| Formula | Symmetry | Theory | Volume [Å³/atom] |
|---|---|---|---|
| NbTi3Si2 | Fmm2 | PET-OMat-S (machine-learned potential) | 15.8 |
| Y2CI2 | R-3m | r2SCAN+D3(BJ) | 27.0 |
| W2SiGe3 | Amm2 | r2SCAN meta-GGA | 15.0 |
| LiKO | Cmce | r2SCAN meta-GGA | 14.5 |
| Mn3In2Al | P2/m | MACE-MPA-0 (machine-learned potential) | 16.2 |
| HfPb2Ba4O8 | I4/mmm | GGA-PBEsol | 19.3 |
| Ag5F4Br | I4/m | GGA-PBEsol | 15.7 |
| Sn2CaP2 | R-3m | rev-vdW-DF2 | 24.7 |